Ruddlesden-Popper Sr2ZrO4 in I4/mmm by r2SCAN => Froehlich coupling parameter of the electron polaron 3.87, e⁻ polaron binding energy 200 meV, hole–LO-phonon Fröhlich coupling α_h 5.93, average longitudinal optical (LO) phonon energy 50 meV